{"formula": "NaFeB₂O₅", "sg": "No. 2", "xc": "r2SCAN", "formation energy from the elements [eV/atom]": -2.23}